Within r²SCAN, a neutral Ga vacancy (site 2 of 3) in Ca2Rh3NiGa4 in P-4m2 (30-atom cell) is found to have a D(E) averaged from about 0.4 eV below to about 0.4 eV above E_F of 0.378 states/eV per atom. Si on the Al site (site 2 of 3) in orthorhombic MnAl6 (x_Si = 2.78%) was studied in r²SCAN, where its D(E) averaged from about 0.4 eV below to about 0.4 eV above E_F equals 0.302 states/eV per atom.